DFT results

c-boron nitride / DD-r2SCANH / calculated band gap: 6.60 eV [expt.: band gap = 6.1 eV (zinc blende, indirect)]
Cs2Ag2SeTe (No. 187) / DFT (r2SCAN) / mean electron effective mass: 0.12 electron masses
Al6As5Sb (P-4m2) / DFT-PBEsol (remark: doubtful) / mean electronic relative permittivity: 10.15 / mean lattice thermal conductivity at 300 K: 33.61 W/(m K) / lattice thermal conductivity across the c axis at 300 K: 38.86 W/(m K) / lattice thermal conductivity along the c axis at 300 K: 23.11 W/(m K) / mean lattice thermal conductivity at 300 K with a single isotope of each element: 33.82 W/(m K) / long-wavelength refractive index (mean over directions): 3.186
K2NaI2Br (No. 71) / DFT (r2SCAN) / mean electron effective mass: 0.34 electron masses
HfNb2Au (No. 123) / HISS (remark: without LO-TO splitting) / highest zone-center phonon frequency: 171 cm⁻¹
Si6Sn2CGe3 (Fmm2) / DFT (r2SCAN) / highest zone-centre vibration of the computed cell: 657.4 cm⁻¹ / energy of mixing from Si2CGe and Si2SnGe in the Fmm2 structure: 38.46 meV/atom
LaNiBi2 (No. 129) / DFT-PBEsol / formation energy: -0.59 eV per atom
ordered Sn0.1Ge0.3Si0.6 (No. 119) / HISS / calculated band gap: 1.06 eV
Ta2VN3 (No. 8) / DFT (LDA) (remark: doubtful: it includes the strain energy of another functional's geometry) / formation energy: -1.54 eV per atom
ordered Ta0.5Nb0.5Mn (No. 123) / DFT (LDA) / density of states within about 0.2 eV of the Fermi level: 0.319 states/eV per atom / mean Fermi velocity: 4.409 10⁵ m/s
Mg2GeZnO4 (No. 25) / r2SCAN+rVV10 (remark: without LO-TO splitting) / highest zone-center phonon frequency: 630 cm⁻¹
zinc germanate (Zn2GeO4) (No. 121), fixed Zn2SiO4 cell / DD-r2SCANH / calculated band gap: 5.59 eV [expt.: unstrained Zn2GeO4 (R-3): band gap = 4.68 eV]
ordered In0.8Ga0.2P (No. 82) / rev-vdW-DF2 (remark: without LO-TO splitting) / highest zone-center phonon frequency: 337 cm⁻¹
Sc2TaNbO8 (No. 3) / DFT-PBEsol / mean electron effective mass: 2.00 electron masses
BaZnS2O8 (No. 148) / r2SCAN+D4 / mean electron effective mass: 0.53 electron masses
Ta4Al3GaB4 (No. 8) / DFT (r2SCAN) / formation energy: -0.52 eV per atom